Na2CuGe2O6 (#14)
functional: PBE+U+D3(BJ)
remark: doubtful
hole mass (harmonic mean over directions): 8.059 m_e